Q: What does the study of a defect (r²SCAN, against HSE06's band edges) give for the point defect Feᵢ in Hf₃GeO₈ (space group I4̄2m)?
A: The defect formation energy (DFE) with EF at the center of the band gap, under defect-favoring growth conditions is 3.55 eV and the interstitial E_f at EF = Eg/2 (elemental chemical potential) is 3.44 eV.

Task: estimate the the study of a defect (r²SCAN+rVV10, against HSE06's band edges) result for the point defect Fᵢ in ZnHg₂Se₃ (space group Cc).
Answer: defect formation energy (DFE) with EF at the center of the band gap, under defect-favoring growth conditions 1.28 eV and interstitial E_f at EF = Eg/2 (elemental chemical potential) -1.82 eV

Task: estimate the the study of a defect (r²SCAN, against HSE06's band edges) result for the point defect Ga_Sn in ordered CdSn₀.₅Si₀.₅P₂ (space group I4̄).
Answer: defect formation energy (DFE) with EF at the center of the band gap, under defect-favoring growth conditions 0.17 eV and defect formation energy at mid-gap on the lowest-energy site under the most favorable growth conditions 0.17 eV

Q: What does the study of a defect (r²SCAN+rVV10, against HSE06's band edges) give for the point defect Naᵢ in TiGeTe₆ (space group C2/m)?
A: The defect formation energy (DFE) with EF at the center of the band gap, under defect-favoring growth conditions is 0.90 eV and the interstitial E_f at EF = Eg/2 (elemental chemical potential) is -0.92 eV.